Computed values

At the r²SCAN level, Hf5In (space group P-62m) shows an elastic constant (C11) of 193 GPa, an elastic constant (C12) of 64.0 GPa, an elastic constant (C13) of 71.2 GPa, an elastic constant (C33) of 201 GPa and an elastic constant (C44) of 62.5 GPa.
According to r²SCAN, Y2Fe2Si2B (space group C2/m) has a states at the Fermi level per eV per atom of its element (Y 4d) of 0.40, a states at the Fermi level per eV per atom of its element (Fe 3d) of 0.53, a states at the Fermi level per eV per atom of its element (Si 3p) of 0.083 and a states at the Fermi level per eV per atom of its element (B 2p) of 0.12.